First-principles data

Compound & System & Method & Remark & Result \\
\hline
pristine anatase TiO2(101) & ligand transfer O* + CCl4 → O-CCl3* + Cl*, which hands Cl to a top Ti atom (originally bonded to 5 O), 1.55 nm² cell & RPBE//r2SCAN+rVV10 & not checked against measurements; the saddle may be that of another motion & energy barrier from the adsorbed state 1.29 eV; ETS − E_separated reactants 1.67 eV; reverse activation energy 1.79 eV; overall barrier (largest rise from any state to a later one) 1.67 eV \\
amorphous SiO2 with 4.1 OH groups per square nanometer & reaction O-H* + O-TiI3* → (O)2TiI2* + HI (later ligand exchange; following O-H* + TiI4 → O-TiI3* + HI; the grafted Ti is bonded to one O and one OH of the surface), 1.45 nm² cell & HSE06-D3(BJ)//r2SCAN+rVV10 & r2SCAN+rVV10 missed its lab check on barriers; one patch of a glass that a learned potential made & activation energy 0.52 eV; backward barrier from the adsorbed products 0.34 eV \\
Si0.5Ge0.5(100)-(2×1):H (one H per dimer atom) & etch step (*Ge)(*Si)Ge(OH)2 + H2O(g) → (*Ge)Ge(OH)3 + *SiH (H2O breaking the Ge-Si back bond; once the site has reacted with 1 H2O), at the Ge that starts bonded to O at 1.79, O at 1.80, Si at 2.40 and Ge at 2.44 Å, whose 2.40 Å bond breaks, 1.22 nm² cell & rev-vdW-DF2//r2SCAN+rVV10 & r2SCAN+rVV10 missed its lab check on barriers; one random arrangement of the alloy & activation energy Ea with respect to the adsorbed reactant state 1.63 eV; energy of the transition state with respect to the infinitely separated reactants 1.15 eV; reverse activation energy 1.09 eV \\
β-Si3N4(0001) with OH and NH coverages of 6.0 and 6.0 nm⁻² & etch step (*N)2(*NH)Si(OH) + HF(g) + NH3(g) → (*N)(*NH)SiF(OH) + *NH + NH3(g) (HF breaking the Si-N back bond (to *N), with NH3 as the proton's relay), 1.50 nm² cell & rev-vdW-DF2//r2SCAN+rVV10 & r2SCAN+rVV10 missed its lab check on barriers; a higher saddle may lie on the way; a proton is already shared or passed in the adsorbed state; the saddle covers only a later part of the step; the surface is metastable, as it has a lower form & activation energy Ea with respect to the adsorbed reactant state 1.43 eV; overall activation energy (maximum energy rise from any state to any later state, desorption included) 1.57 eV \\